## orthorhombic MgZn₂Se₃ (Pmn2₁)
HLE17 results
hole effective mass (harmonic mean over directions): 0.469 m_0

## CdPbAs2 (P-4m2)
LDA results
remark: without LO-TO splitting
maximum zone-center phonon frequency (no LO-TO splitting): 207 cm-1